4H-SiC (P6_3mc, hexagonal), Pd dopant on a Si site, 4H polytype, charge -1, spin 3/2, on the hexagonal site of Si, about C3v symmetry, nucleus: Si with 4 C at 1.87 to 1.89 Å, 6.18 Å from the atom with the most spin, mean of 3 alike by PBEsol on HSE06 geometries (remark: the isotropic part lacks core polarization) => ²⁹Si isotropic hyperfine coupling constant -2.54 MHz, axial component b of the ²⁹Si hyperfine tensor (A∥ = a + 2b) -0.21 MHz
diamond cubic Si (Fd-3m), Se on Si's site next to interstitial O, charge +1, spin 1/2, about Cs symmetry, nucleus: Si with 3 Si at 2.34 Å and 1 Se at 2.43 Å, 4.22 Å from the atom with the most spin by PBEsol on HSE06 geometries (remark: probably depends on the cell's size; the isotropic part lacks core polarization) => ²⁹Si isotropic hyperfine coupling constant -5.67 MHz, axial component b of the ²⁹Si hyperfine tensor (A∥ = a + 2b) -5.78 MHz